formula & symmetry & method & result & lab value \\
\hline
PtMgSi & No. 62 & DFT-r2SCAN & density 8.56 g/cm³; energy above competing phases 2 meV/atom; cohesive energy 4.79 eV/atom; states at Fermi level 0.27 per eV per atom & - \\
VSi$_{2}$ & No. 63 & DFT-PBEsol & density 4.66 g/cm³; energy above competing phases 200 meV/atom; states at Fermi level 0.55 per eV per atom & VSi2 (CrSi2 type, P6222): density 4.71 g/cm³ (X-ray density) \\
NbCa$_{2}$Na$_{3}$O$_{6}$ & No. 70 & DFT-r2SCAN & density 3.70 g/cm³; energy above competing phases -9 meV/atom; cohesive energy 5.28 eV/atom & - \\
MgCs$_{4}$Se$_{3}$ & No. 2 & r2SCAN+rVV10 & density 4.38 g/cm³; energy above competing phases 22 meV/atom; cohesive energy 3.04 eV/atom & - \\
Hf$_{16}$Li$_{32}$AsN$_{31}$ & No. 156 & DFT-r2SCAN & density 7.34 g/cm³; energy above competing phases 50 meV/atom; cohesive energy 5.13 eV/atom & - \\
VAuO$_{3}$ & No. 52 & r2SCAN+U & density 4.83 g/cm³; energy above competing phases 94 meV/atom & - \\
BiMoO4Cl & C2/m & r2SCAN+D4 & density 5.97 g/cm³; energy above competing phases 69 meV/atom & - \\
PdSe & No. 84 & DFT-r2SCAN & density 7.68 g/cm³; energy above competing phases -22 meV/atom; cohesive energy 3.70 eV/atom; states at Fermi level 0.05 per eV per atom & density 7.8 g/cm³ \\
Sn$_{2}$Ta$_{3}$B$_{4}$ & No. 71 & DFT-r2SCAN & density 11.11 g/cm³; energy above competing phases 197 meV/atom; cohesive energy 6.57 eV/atom; states at Fermi level 0.37 per eV per atom & - \\
stannite CdCu$_{2}$GeSe$_{4}$ & - & DFT-r2SCAN & density 5.65 g/cm³; energy above competing phases 3 meV/atom; cohesive energy 3.27 eV/atom & density 5.707 g/cm³ (stannite, 300 K, X-ray) \\
La5Ni2Ga2Si4ClF & R3m & r2SCAN+rVV10 & density 5.69 g/cm³; energy above competing phases 92 meV/atom; cohesive energy 5.16 eV/atom; states at Fermi level 0.52 per eV per atom & - \\
AuSb$_{16}$F$_{47}$ & No. 8 & optB86b-vdW & density 4.81 g/cm³; energy above competing phases 32 meV/atom & - \\
AlMg$_{11}$GdSi$_{11}$O$_{36}$ & No. 6 & DFT-r2SCAN & density 4.42 g/cm³; energy above competing phases 259 meV/atom; cohesive energy 5.86 eV/atom & - \\
Cu$_{3}$YS$_{3}$ & No. 148 & DFT-r2SCAN & density 5.10 g/cm³; energy above competing phases -3 meV/atom; cohesive energy 4.53 eV/atom & Cu3YS3 (trigonal, P-3): density 4.9 g/cm³ (X-ray) \\
MoCuO$_{4}$-III & - & r2SCAN+U & density 5.56 g/cm³; energy above competing phases -9 meV/atom & - \\
GaMg$_{2}$AgTe$_{4}$ & No. 121 & r2SCAN+rVV10 & density 4.81 g/cm³; energy above competing phases 15 meV/atom; cohesive energy 3.13 eV/atom & - \\